First-principles data

ordered Ga0.5Al0.5P0.25As0.75 (space group Amm2), In incorporated on the Al sublattice (next to 2 As and 2 P), on 1 of 8 sublattice sites | r2SCAN | lattice constant a: 3.996 Å | b: 7.983 Å | lattice constant c: 11.29 Å | mean distance between the dopant and its 4 nearest neighbours: 2.575 Å | relative change in volume per atom: 1.389 %
Ag3Cu (space group P4/nmm), Au incorporated on the Cu sublattice, Au doping level: 25% | r2SCAN | lattice constant a: 2.877 Å | lattice constant c: 15.67 Å | mean distance between the dopant and its 13 nearest neighbours: 2.810 Å | relative change in volume per atom: 2.566 %
PtPd3Se8 (space group C2/m) | r²SCAN+D3(BJ) | lattice constant a: 9.866 Å | b: 7.489 Å | lattice constant c: 8.151 Å | mass per unit volume: 7.938 g/cm³ | ⟨dNN⟩: 2.511 Å | conventional unit cell angle β: 127.2 deg
Ca2Pt3CuAl4 (space group P-4m2) | r2SCAN | lattice constant a: 4.292 Å | lattice constant c: 10.07 Å
CaGe2O5 (space group P-1), As incorporated on the O sublattice (site 1 of 5), on 1 of 20 sublattice sites | r2SCAN | lattice constant a: 5.724 Å | b: 5.556 Å | lattice constant c: 7.066 Å | mean distance between the dopant and its 2 nearest neighbours: 2.365 Å | relative change in volume per atom: 6.696 %
MgP2H10O10 (space group P-1), Ge incorporated on the P sublattice, on 1 of 4 sublattice sites | r²SCAN+D3(BJ) | lattice constant a: 5.232 Å | b: 6.545 Å | lattice constant c: 7.082 Å | mean distance between the dopant and its 3 nearest neighbours: 1.759 Å | relative change in volume per atom: 4.105 %
Mn3ZnC2 (space group P63/mmc) | r2SCAN | lattice constant a: 2.892 Å | lattice constant c: 17.35 Å
beta-hafnium molybdate (space group C2/c), P incorporated on the O sublattice (3-fold site), on 1 of 32 sublattice sites | HSE06 | lattice constant a: 11.47 Å | b: 8.138 Å | lattice constant c: 7.665 Å | average distance from the impurity site to its closest neighbour: 2.332 Å | relative change in volume per atom: 4.847 %
BeSiSb2 (space group I-42d), Al incorporated on the Si sublattice, on 1 of 8 sublattice sites | r2SCAN | lattice constant a: 5.816 Å | lattice constant c: 11.73 Å | mean distance between the dopant and its 4 nearest neighbours: 2.644 Å | relative change in volume per atom: 0.390 %
Ba2Au3AgGa4 (space group C222), Cs substituting for Ba, 1 in 6 | PBEsol | lattice constant a: 6.528 Å | b: 6.563 Å | lattice constant c: 10.45 Å | mean distance between the dopant and its 18 nearest neighbours: 3.585 Å | relative change in volume per atom: 1.120 %
TiTa3Nb2C3 (space group P3m1) | r2SCAN | lattice constant a: 3.104 Å | lattice constant c: 14.86 Å
Zr2Sn3S10 (space group P-3m1), In substituting for Sn (site 2 of 2), 1 in 9 | r²SCAN+D3(BJ) | lattice constant a: 3.665 Å | lattice constant c: 29.41 Å | mean distance between the dopant and its 6 nearest neighbours: 2.615 Å | relative change in volume per atom: -0.284 %
AuGa2 (space group I4/mmm), Cd substituting for Ga, under -1% of biaxial strain in the (001) plane, 1 in 16 | PBEsol | lattice constant a: 4.258 Å | lattice constant c: 6.283 Å | mean distance between the dopant and its 4 nearest neighbours: 2.720 Å | relative change in volume per atom: 0.764 %
RbCdInBr6 (space group P312) | r2SCAN | lattice constant a: 7.077 Å | lattice constant c: 7.653 Å | mass per unit volume: 3.963 g/cm³ | ⟨dNN⟩: 2.792 Å | mean Br–neighbor distance (2 nearest neighbors): 2.744 Å
TaPd5Al4 (space group P4/mmm) | r2SCAN | lattice constant a: 2.969 Å | lattice constant c: 16.52 Å | mass per unit volume: 9.361 g/cm³ | ⟨dNN⟩: 2.644 Å | shortest interatomic contact: 2.600 Å
Ga3PAsSb (space group Pmn21) | r2SCAN | lattice constant a: 4.067 Å | b: 12.22 Å | lattice constant c: 5.724 Å
Y2TeS (space group R3m) | r2SCAN | lattice constant a: 4.030 Å | lattice constant c: 21.33 Å
CaIrO3-type magnesium metagermanate, Ti incorporated on the Mg sublattice, on 1 of 6 sublattice sites | r2SCAN | lattice constant a: 2.835 Å | b: 9.430 Å | lattice constant c: 6.934 Å | mean distance between the dopant and its 8 nearest neighbours: 2.257 Å | relative change in volume per atom: 1.905 %
silver sesquioxide (space group Fdd2), In incorporated on the Ag sublattice, In doping level: 25% | HSE06 | lattice constant a: 11.02 Å | b: 13.27 Å | lattice constant c: 3.494 Å | mean distance between the dopant and its 4 nearest neighbours: 2.213 Å | relative change in volume per atom: -2.058 %
ordered YSc0.5In0.5N2 (space group R3m), Si incorporated on the In sublattice, on 1 of 4 sublattice sites | r2SCAN | lattice constant a: 3.344 Å | lattice constant c: 32.66 Å | relative change in volume per atom: -0.440 %
LaAg2Zn (space group R-3m) | r2SCAN | lattice constant a: 4.620 Å | lattice constant c: 14.69 Å | mass per unit volume: 7.707 g/cm³ | ⟨dNN⟩: 2.833 Å | shortest interatomic contact: 2.745 Å
Ru2Ir3Zn (space group P4/mmm), Mn incorporated on the Ru sublattice, Mn doping level: 5.56% | PBEsol | lattice constant a: 2.698 Å | lattice constant c: 11.26 Å | mean distance between the dopant and its 12 nearest neighbours: 2.661 Å | relative change in volume per atom: -0.266 %
BaV2F6 (space group P-31m) | HSE06 (remark: not the ground state) | lattice constant a: 5.547 Å | lattice constant c: 5.531 Å | mass per unit volume: 3.980 g/cm³ | ⟨dNN⟩: 2.149 Å | shortest interatomic contact: 2.091 Å
ordered Ga2.5Al1.5N3P (space group Cm), C incorporated on the P sublattice (next to 3 Al and 1 Ga), on 1 of 4 sublattice sites | r2SCAN | lattice constant a: 12.33 Å | b: 3.241 Å | lattice constant c: 11.46 Å | mean distance between the dopant and its 4 nearest neighbours: 1.944 Å | relative change in volume per atom: -3.965 %
Ti2NbTa2C5 (space group R-3m) | r2SCAN | lattice constant a: 3.126 Å | lattice constant c: 38.22 Å
LaZr4Se8 (space group R-3m), S incorporated on the Se sublattice (3-fold site), on 1 of 16 sublattice sites | r2SCAN | lattice constant a: 7.574 Å | lattice constant c: 21.30 Å | mean distance between the dopant and its 3 nearest neighbours: 2.568 Å | relative change in volume per atom: -0.203 %
Cd7STe6 (space group R3m) | HSE06 | lattice constant a: 4.574 Å | lattice constant c: 78.47 Å
TiRuAl2 (space group F-43m), Zr incorporated on the Ti sublattice, on 1 of 16 sublattice sites | r2SCAN | lattice constant a: 6.132 Å | mean distance between the dopant and its 8 nearest neighbours: 2.733 Å | relative change in volume per atom: 0.730 %
HfZrInAl (space group P4mm), Ge substituting for Al, 1 in 8 | r2SCAN | lattice constant a: 3.058 Å | lattice constant c: 8.646 Å | mean distance between the dopant and its 12 nearest neighbours: 2.989 Å | relative change in volume per atom: -0.254 %
YRe4Si2 (space group P42/mnm), Ge substituting for Si, 1 in 8 | r2SCAN | lattice constant a: 7.363 Å | lattice constant c: 4.139 Å | mean distance between the dopant and its 6 nearest neighbours: 2.547 Å | relative change in volume per atom: 0.448 %
SrZrAs2O8 (space group C2/m), P incorporated on the As sublattice, on 1 of 6 sublattice sites | PBEsol | lattice constant a: 8.461 Å | b: 5.550 Å | lattice constant c: 7.547 Å | mean distance between the dopant and its 4 nearest neighbours: 1.546 Å | relative change in volume per atom: -1.379 %
Cd2ZnSSe2 (space group Pm) | r2SCAN | lattice constant a: 7.221 Å | b: 4.128 Å | lattice constant c: 10.22 Å